Computed values

formula & space group & system & method & energy cost of the most favorable two-atom site exchange from a machine learning interatomic potential, in cells relaxed by that potential and not by DFT [eV] & E(lowest other ordering) − E(crystal) from an ML potential (ML-relaxed cells without DFT relaxation, smallest cells only unless clearly negative in another) [meV per atom] \\
\hline
cubic intermetallic CrIr$_3$ & Pm$\bar{3}$m & - & a learned potential & 0.95 & 48 \\
orthorhombic intermetallic YMnSn$_2$ & Pbam & pair: Mn Sn & a learned potential & 1.55 & 31 \\